Simulation summary

Compound, Space group, System, Method, "n-type Seebeck coefficient S (10¹⁹ cm⁻³, 600 K, DOS-proportional scattering) [μV/K]", "p-type Seebeck coefficient S (10¹⁹ cm⁻³, 600 K, DOS-proportional scattering) [μV/K]"
Bi4 Pb7 Se2 Te11, P-1, "temperature: 600, bands: hse06, doping: 19", "Boltzmann transport with scattering in proportion to the density of states (r2SCAN's bands fitted to HSE06's, with spin-orbit coupling)", -232, 290
Rh5 S8 Tl1, P-1, "temperature: 600, bands: hse06, doping: 19", "Boltzmann transport with scattering in proportion to the density of states (r2SCAN's bands fitted to HSE06's, with spin-orbit coupling)", -342, 406
SnS, P41212, "temperature: 600, bands: hse06, doping: 19", "Boltzmann transport with scattering in proportion to the density of states (r2SCAN's bands fitted to HSE06's, with spin-orbit coupling)", -229, 342
Hg2 Mo1 S2 Se6 W3, P-3m1, "temperature: 600, bands: hse06, doping: 19", "Boltzmann transport with scattering in proportion to the density of states (r2SCAN's bands fitted to HSE06's, with spin-orbit coupling)", -418, 339
Zn2AuInSn2Te8, P-4, "temperature: 600, bands: hse06, doping: 19", "Boltzmann transport with scattering in proportion to the density of states (r2SCAN's bands fitted to HSE06's, with spin-orbit coupling)", -294, 228
As2 Pt1 Sr4, I-42d, "temperature: 600, bands: hse06, doping: 19", "Boltzmann transport with scattering in proportion to the density of states (r2SCAN's bands fitted to HSE06's, with spin-orbit coupling)", -490, 441
As2 Cd1 Zn1, Pca2_1, "temperature: 600, bands: hse06, doping: 19", "Boltzmann transport with scattering in proportion to the density of states (r2SCAN's bands fitted to HSE06's, with spin-orbit coupling)", -293, 238